{"compound": "double perovskite MgLa₂GeO₆", "system": "Cd_{La} center, 1 in 6", "method": "rev-vdW-DF2", "remark": "doubtful: it includes the strain energy of another functional's geometry", "substitutional energy [eV]": 8.2}
{"compound": "monoclinic Ga₃Al₂N₄P", "space_group": "No. 8", "system": "Sn_{Ga} center (next to 4 N), 1 in 9", "method": "DFT (PBEsol)", "substitutional energy [eV]": 2.4}
{"compound": "triclinic In₇PAs₆", "space_group": "No. 1", "method": "DFT (PBEsol)", "computed energy gap between occupied and unoccupied states [eV]": 0.000}
{"compound": "monoclinic ordered HfTa₀.₂₅Nb₀.₇₅N₂", "space_group": "No. 6", "system": "Ta_{Nb}× center (site 3 of 3), 32-atom cell, from the pure elements", "method": "hybrid DFT (HSE06)", "remark": "doubtful: it includes the strain energy of another functional's geometry", "energy of formation [eV]": 0.1}
{"compound": "Ti4CrCN4", "space_group": "R-3m", "method": "HISS", "largest atomic spin magnetic moment [μ_B]": 2.524}
{"compound": "tetragonal Ti₅GeSb₂", "space_group": "No. 140", "method": "PET-OMat-S (machine-learned potential)", "mean atomic volume [Å³ per atom]": 18}
{"compound": "rhombohedral CrMn₃Te₈", "space_group": "No. 166", "method": "rVV10", "mean atomic volume [Å³ per atom]": 27}
{"compound": "Ba2VS4", "space_group": "I4/mmm", "system": "(100) surface, 11.5 Å film", "method": "DFT (PBEsol)", "total magnetic moment per atom [Bohr magnetons per atom]": 0.1}
{"compound": "cubic AgCuSn", "space_group": "No. 216", "method": "PET-MAD-S 1.6 (machine-learned potential)", "remark": "without LO-TO splitting", "highest phonon wavenumber at q = 0 (without LO–TO splitting) [cm-1]": 177}
{"compound": "tetragonal PuOF(100)", "space_group": "No. 129", "system": "7.8 Å film", "method": "DFT (r2SCAN)", "remark": "doubtful: it includes the strain energy of another functional's geometry", "surface energy γ [J/m²]": 0.8}
{"compound": "rhombohedral PtNi₂Sn₄", "space_group": "No. 166", "method": "hybrid DFT (HSE06)", "density of states N(E) averaged over approximately E_F ± 0.2 eV [states/eV per atom]": 0.265}
{"compound": "TlF", "system": "(010)-oriented film, about 9 Å thick", "method": "DFT (r2SCAN)", "IP [eV]": 5.7}
{"compound": "orthorhombic VTe₅", "space_group": "No. 63", "system": "two-dimensional crystal, 2 layers", "method": "r2SCAN+D3(BJ)", "remark": "doubtful", "spin polarisation of the electronic states near the Fermi level [%]": 53.32}
{"compound": "orthorhombic Ba₃SiCl₂", "space_group": "No. 71", "method": "DFT (PBEsol)", "computed electronic band gap [eV]": 0.0}
{"compound": "tetragonal MgSc₄Al₅(110)", "space_group": "No. 123", "system": "4.5 Å film", "method": "PET-OMat-S (machine-learned potential)", "surface energy γ [J/m²]": 1.0}
{"compound": "trigonal YCu₂As₂(112̄0)", "space_group": "No. 164", "system": "6.0 Å film", "method": "N12", "computed electronic band gap [eV]": 0.0}
{"compound": "YLuNi2In4", "space_group": "Amm2", "method": "hybrid DFT (HSE06)", "mean atomic volume [Å³ per atom]": 20}
{"compound": "tetragonal Rh₂PtAl", "space_group": "No. 119", "system": "V_{Rh}× center (site 2 of 2), 32-atom cell, from the pure elements", "method": "hybrid DFT (HSE06)", "remark": "doubtful: it includes the strain energy of another functional's geometry", "energy of formation [eV]": 0.7}
{"compound": "HfIr5Al4", "space_group": "P4/mmm", "system": "Ru substituting for Ir (13-fold site), 1 in 20", "method": "DFT (r2SCAN)", "substitutional energy [eV]": 0.7}
{"compound": "tetragonal Ca₂CoNi₃P₄", "space_group": "No. 115", "system": "V_{Co}× center, 40-atom cell", "method": "DFT (r2SCAN)", "density of states N(E) averaged over approximately E_F ± 0.4 eV [states/eV per atom]": 0.455, "spin polarisation of the electronic states near the Fermi level [%]": -3.09, "cell spin magnetic moment [μ_B]": 4.731, "largest atomic spin magnetic moment [μ_B]": 1.282}
{"compound": "AgInSe2", "space_group": "R-3m", "system": "Pt substituting for Ag, 1 in 7", "method": "PET-OMat-S (machine-learned potential)", "substitutional energy [eV]": 0.4}
{"compound": "KInIBr2", "space_group": "P1", "method": "hybrid DFT (HSE06)", "enthalpy of mixing ΔH_mix from the R3 end members KInI₃ and KInBr₃ [meV per atom]": 4.456}
{"compound": "rock-salt InSe", "system": "Li_{In} center, 1 in 16", "method": "DFT (PBEsol)", "density of states N(E) averaged over approximately E_F ± 0.4 eV [states/eV per atom]": 0.391}
{"compound": "tetragonal Ir₄Zn₅(110)", "space_group": "No. 139", "system": "5.6 Å film", "method": "hybrid DFT (HSE06)", "density of states N(E) averaged over approximately E_F ± 0.2 eV [states/eV per atom]": 0.532}